{"formula": "Si(100)-(2×1):H with one H on each dimer atom", "case": "etch step (*Si)2(*SiH)SiF + HCl(g) → (*Si)(*SiH)SiClF + *SiH (HCl breaking the Si-Si back bond), periodic surface cell, 1.18 nm² in area", "xc": "transition-state theory on ωB97M-V//r²SCAN+rVV10 with a CCSD(T) cluster correction", "remark": "r2SCAN+rVV10 missed its lab check on barriers", "log10 of the pseudo-first-order rate constant in s⁻¹ per free site, from the gas at 1 Torr and 25 °C": -19.1, "log10 of the pseudo-first-order rate constant in s⁻¹ per free site, from the gas at 1 Torr and 250 °C": -9.6, "log10 of the pseudo-first-order rate constant in s⁻¹ per free site, from the gas at 1 Torr and 600 °C": -4.4, "log10(k/s⁻¹) from the adsorbed state at 25 °C": -13.7, "log10(k/s⁻¹) from the adsorbed state at 250 °C": -2.5, "log10(k/s⁻¹) from the adsorbed state at 600 °C": 3.4}
{"formula": "Cl on the O site of o-Hf0.5Zr0.5O2 sandwiched between TiN(111) electrodes having 5.6 more O per nm²", "case": "6.3×10¹³ defects/cm² in orthorhombic Hf0.5Zr0.5O2, on sites bonded to 2 Hf and 1 Zr, 7.3 Å from the electrode's outermost atomic layer at interface 1", "xc": "hybrid DFT (HSE06)", "remark": "one site in one model; includes a false magnetism of the electrode", "charge state q(E_F = E_F,electrode) [e]": -1, "defect-induced gain in Bader electrons of the electrode": -0.46, "closest-neighbor bond length of the Cl atom, to Hf [Å]": 2.41, "Bader charge on Cl [e]": -0.69}